Simulation summary

We ran transition-state theory on optB88-vdW//r2SCAN+rVV10 (no better than guessing on published processes) on the initial uptake of MoO2Cl2 with no inhibitor on bare Mo(110) vs. a-Ta2O5 (4.7 OH/nm²) (precursor partial pressure 10 Pa) (remark: r2SCAN+rVV10 missed its lab check on sticking probabilities; first steps on ideal surfaces, not a film's selectivity; one patch of a glass that a learned potential made; the slab has a lower form; this approach missed its lab check on selectivity; uptake on Mo(110) may be too high; uptake on Ta2O5 may be too high) and found that its log10(R_Mo(110)/R_Ta2O5) for uptake at 250 °C is 0.0, its log10(R_Mo(110)/R_Ta2O5) for uptake at 400 °C is 0.0 and its log10(R_Mo(110)/R_Ta2O5) for uptake at 550 °C is 0.1.
When the gas-phase dissociative ionization e⁻ + AgCl(C2H4) → Ag(C2H4)⁺ + Cl + 2 e⁻ is calculated with PBE0-D3(BJ)//ωB97X-D3(BJ) (remark: not checked against measurements), the minimum energy thermochemically required for the reaction at 0 K is 10.25 eV.